DFT results

Q: What does r²SCAN+rVV10//rev-vdW-DF2 give for the reaction Mo(CH2CHCH2)Cp(CO)2* → Mo(cyclo[CCHCHCHCH])(CH2CHCH2)(CO)2* + H* on Mo(110) precovered with 1.1 (Cp) per nm² (1.75 nm² cell) (remark: the same calculation in rev-vdW-DF2 missed its lab check on clean surfaces' barriers; it may split as it lands)?
A: The activation barrier from the adsorbed reactant is 0.96 eV.

Q: What does optB88-vdW//rev-vdW-DF2 give for the surface reaction SiBr₂Cl₂_ads → SiBr₂Cl_ads + Cl_ads on C54-type TiSi₂(131) terminated by both Si and Ti atoms (axis convention a < b < c) (remark: the same calculation in rev-vdW-DF2 missed its lab check; it probably has a faster way to split)?
A: The activation barrier from the adsorbed reactant is 0.01 eV and the energy of the transition state relative to the gas-phase reactant is -0.96 eV.